First-principles data

compound; system; functional; remark; initial-state O 1s binding energy relative to the average for oxygen in the defect-free film [eV]; initial-state O 1s core-level binding energy shift relative to the same atom in the defect-free structure [eV]
amorphous Ga-Zn oxide (Ga:Zn = 1:1); "O atom (bonded to 1 Ga and 3 Zn; 3.68 Å from the defect) at an O vacancy (charge +2; the missing O was bonded to 4 Zn; nearest metals Zn at 2.3 Å, Zn at 2.5 Å, Zn at 2.7 Å, Zn at 2.7 Å and Ga at 3.3 Å)"; r²SCAN; "not checked against measurements; a learned potential made the glass; without the cell's charged background, about 0.2 eV higher per unit of positive charge; with the core hole its sign may differ"; -0.48; -0.16
amorphous In-Zn oxide (In:Zn = 1:2); "O atom (bonded to 1 In and 3 Zn; 1.68 Å from the defect) at an O vacancy holding two H (charge +2; as one H on metal and a hydroxyl; the missing O was bonded to 1 In and 3 Zn; nearest metals Zn at 1.9 Å, Zn at 2.0 Å, In at 2.2 Å, Zn at 2.2 Å and Zn at 2.8 Å)"; r²SCAN; "not checked against measurements; a learned potential made the glass; without the cell's charged background, about 0.2 eV higher per unit of positive charge; with the core hole its sign may differ"; 0.04; 0.00
non-crystalline In–Ga–Zn oxide with [In]:[Ga]:[Zn] = 1:1:4; "O atom (bonded to 1 Ga and 3 Zn; 2.69 Å from the defect) at an O vacancy holding one H (charge +1; as H on metal; the missing O was bonded to 2 Ga and 2 Zn; nearest metals Ga at 1.8 Å, Ga at 1.9 Å, Zn at 2.5 Å, Zn at 2.7 Å and Zn at 3.3 Å)"; r²SCAN; "not checked against measurements; a learned potential made the glass; includes a lasting rearrangement of the glass; without the cell's charged background, about 0.2 eV higher per unit of positive charge; with the core hole its sign may differ"; 0.23; 0.01
non-crystalline In–Ga–Zn oxide with [In]:[Ga]:[Zn] = 2:1:3; "O atom (bonded to 3 Zn; 3.60 Å from the defect) at an O vacancy (charge +2; the missing O was bonded to 2 In and 1 Zn; nearest metals Zn at 2.3 Å, In at 2.3 Å, In at 2.8 Å, In at 3.1 Å and In at 3.2 Å)"; r²SCAN; "not checked against measurements; a learned potential made the glass; without the cell's charged background, about 0.2 eV higher per unit of positive charge; with the core hole its sign may differ"; -0.53; 0.05